First-principles data

- ilmenite NiTiO3 (R-3): LDA+U largest local magnetic moment (spin contribution) 1.685 μB [experiment: ordered moment = 2.2 μB (trigonal, for Ni, 4.2 K)]
- NiSePS2 (C2): MACE-MPA-0 (machine-learned potential) (remark: doubtful: it includes the strain energy of another functional's geometry) formation energy from the elements -0.2 eV atom⁻¹
- Sn2Si (Imma): DFT-r2SCAN N(E) within ~0.4 eV of E_F 0.095 states/eV per atom
- ordered InAs0.25P0.75 (P-43m): DFT-PBE empirically predicted hardness H_V 4.467 GPa, longitudinal sound speed in the polycrystalline material 4.484 km/s, transverse sound velocity v_t of the polycrystalline aggregate 2.486 km/s, Debye temperature (elastic) 274.2 K
- ordered AgBr0.25Cl0.75 (Pm-3m): B3LYP (remark: doubtful: it includes the strain energy of another functional's geometry) ΔH_mix relative to AgCl (Fm-3m) and AgBr (Fm-3m) 3.534 meV/atom
- hexagonal indium(III) nitride(11-20) slab, 7.2 Å film: PBEsol+D3 theoretical lowest direct bandgap 0.672 eV [experiment: bulk InN (wurtzite, P63mc): band gap = 0.7 eV (298 K, approximate)]
- Hf2Sn2S3Se5 (Cm), sheet, 1 layer: rev-vdW-DF2 (remark: doubtful) E_vac − E_CBM 5.3 eV
- CaGa2, thin (10-10)-oriented layer, about 8 Å thick, with Sn for the outermost Ga: DFT-r2SCAN (remark: doubtful) N(E) within ~0.2 eV of E_F 0.491 states/eV per atom